| crystal | symmetry | case | theory | remark | result |
|---|---|---|---|---|---|
| AgS₂ | Pa-3, cubic | (0 0 1) surface plane, 6.1-Å-thick slab | HSE06 hybrid DFT | - | electronic density of states near the Fermi level (within about 0.2 eV) 0.640 states/eV per atom |
| Pt₃Zn₂ | R-3m, rhombohedral | (10-11) surface plane, 7.3-Å-thick slab | DFT-LDA | - | electronic density of states near the Fermi level (within about 0.2 eV) 0.576 states/eV per atom |
| BaPd₂Al₅ | Immm, orthorhombic | - | HSEsol | - | electronic density of states near the Fermi level (within about 0.2 eV) 0.277 states/eV per atom |
| FeIr₂ | C2/m, monoclinic | (0 0 1) surface plane, 12.1-Å-thick slab | DFT (PBEsol) | not the ground state | electronic density of states near the Fermi level (within about 0.2 eV) 1.274 states/eV per atom; spin polarisation near the Fermi level -0.41 %; maximum site-projected spin moment 2.672 μ_B |
| MgIn₂ | C2/c, monoclinic | (0 0 1) surface plane, 6.9-Å-thick slab | DFT (PBEsol) | doubtful | electronic density of states near the Fermi level (within about 0.2 eV) 0.625 states/eV per atom |
| Hf₂Nb₂CN₂ | Imm2, orthorhombic | (1 0 0) surface plane, 6.6-Å-thick slab | r2SCAN meta-GGA | - | electronic density of states near the Fermi level (within about 0.2 eV) 0.514 states/eV per atom |
| PdIn | - | film, in (001) orientation,, thickness ~10 Å, Sn replacing the outermost In atoms | DFT (PBEsol) | doubtful | electronic density of states near the Fermi level (within about 0.2 eV) 0.362 states/eV per atom |
| LaNi₄In₆ | I-42m, tetragonal | (0 0 1) surface plane, 9.5-Å-thick slab | DFT (PBEsol) | - | electronic density of states near the Fermi level (within about 0.2 eV) 0.706 states/eV per atom |
| LaSb | P4/mmm | (110) surface, 11.7 Å film | DFT-LDA | doubtful | electronic density of states near the Fermi level (within about 0.2 eV) 0.527 states/eV per atom |
| Ti3MoN2 | C2/m | (100) surface, 12.7 Å film | HISS | - | electronic density of states near the Fermi level (within about 0.2 eV) 0.301 states/eV per atom |
| Au₂Zn₃ | P-3m1, trigonal | (10-10) surface plane, 11.1-Å-thick slab | DFT (PBEsol) | - | electronic density of states near the Fermi level (within about 0.2 eV) 0.302 states/eV per atom |
| TiNiGeSi | Pmn2₁, orthorhombic | (1 0 0) surface plane, 5.8-Å-thick slab | r2SCAN meta-GGA | - | electronic density of states near the Fermi level (within about 0.2 eV) 0.754 states/eV per atom |
| CaCo2Si2N | I4/mmm | (100) surface, 5.5 Å film | DFT (PBEsol) | - | electronic density of states near the Fermi level (within about 0.2 eV) 0.726 states/eV per atom |
| LaCu₂InGe | P4/nmm, tetragonal | - | r2SCAN meta-GGA | - | electronic density of states near the Fermi level (within about 0.2 eV) 0.394 states/eV per atom |
| CrCo₄ | I4/m, tetragonal | (1 1 0) surface plane, 11.6-Å-thick slab | DFT (PBEsol) | doubtful | electronic density of states near the Fermi level (within about 0.2 eV) 1.581 states/eV per atom; spin polarisation near the Fermi level -30.70 %; maximum site-projected spin moment 1.569 μ_B |
| AgSnCrSe₃ | Cmcm, orthorhombic | (0 1 0) surface plane, 21.5-Å-thick slab | DFT (PBEsol) | - | electronic density of states near the Fermi level (within about 0.2 eV) 0.227 states/eV per atom; spin polarisation near the Fermi level 92.05 %; maximum site-projected spin moment 2.905 μ_B |
| YCuBC | P4/nmm, tetragonal | (1 0 0) surface plane, 5.3-Å-thick slab | HISS | - | electronic density of states near the Fermi level (within about 0.2 eV) 0.100 states/eV per atom |
| ZrCoGe | Pnma | (001) surface, 10.7 Å film | DFT-LDA | - | electronic density of states near the Fermi level (within about 0.2 eV) 0.943 states/eV per atom |
| Ru | R-3m | - | DFT (PBEsol) | - | electronic density of states near the Fermi level (within about 0.2 eV) 0.851 states/eV per atom; Fermi velocity averaged over the Fermi surface 5.484 10⁵ m/s |
| RuNiCuAl₂ | I4mm, tetragonal | (1 0 0) surface plane, 4.4-Å-thick slab | HSE06 hybrid DFT | - | electronic density of states near the Fermi level (within about 0.2 eV) 0.426 states/eV per atom |
| WIr2In | P4/mmm | (110) surface, 16.1 Å film | DFT-LDA | - | electronic density of states near the Fermi level (within about 0.2 eV) 0.510 states/eV per atom |
| FePd2Ni6 | C2/m | (010) surface, 5.3 Å film | DFT (PBEsol) | - | electronic density of states near the Fermi level (within about 0.2 eV) 1.454 states/eV per atom; spin polarisation near the Fermi level -66.70 %; maximum site-projected spin moment 3.146 μ_B |
| RhPdAgIn | F-43m | (110) surface, 6.7 Å film | r2SCAN-L | - | electronic density of states near the Fermi level (within about 0.2 eV) 0.515 states/eV per atom |
| ordered ScTa₀.₅Nb₀.₅Ge | P-4m2, tetragonal | (0 0 1) surface plane, 14.7-Å-thick slab | DFT (PBEsol) | - | electronic density of states near the Fermi level (within about 0.2 eV) 0.873 states/eV per atom |
| Sr3ZnIn | Cmcm | - | rev-vdW-DF2 | - | electronic density of states near the Fermi level (within about 0.2 eV) 0.620 states/eV per atom |
| Rh₈Sn | I4/mmm, tetragonal | - | HSE06 hybrid DFT | - | electronic density of states near the Fermi level (within about 0.2 eV) 1.060 states/eV per atom |
| Co3Si | Cmcm | (010) surface, 3.7 Å film | BEEF-vdW | - | electronic density of states near the Fermi level (within about 0.2 eV) 1.355 states/eV per atom; spin polarisation near the Fermi level -60.48 %; maximum site-projected spin moment 1.830 μ_B |
| La₂Rh | - | film, in (11-20) orientation,, thickness: approx. 8 Å | optPBE-vdW | - | electronic density of states near the Fermi level (within about 0.2 eV) 1.214 states/eV per atom |
| MgZr₂Ir₃ | P4/mmm, tetragonal | (1 1 0) surface plane, 9.3-Å-thick slab | DFT-LDA | - | electronic density of states near the Fermi level (within about 0.2 eV) 0.328 states/eV per atom |
| Sr2IrO3 | - | (100) film, about 7 Å thick (on the ordered crystal's own axes), with Cu for the outermost Ir | DFT (PBEsol) | - | electronic density of states near the Fermi level (within about 0.2 eV) 0.268 states/eV per atom |
| Mo2GaC | - | (10-10) film, about 8 Å thick, with In for the outermost Ga | DFT (PBEsol) | - | electronic density of states near the Fermi level (within about 0.2 eV) 0.747 states/eV per atom |
| Au₃In₄Sb₂ | Immm, orthorhombic | (0 1 0) surface plane, 7.0-Å-thick slab | r2SCAN meta-GGA | doubtful: the cell's symmetry or starting geometry may have kept it from a lower structure | electronic density of states near the Fermi level (within about 0.2 eV) 0.391 states/eV per atom |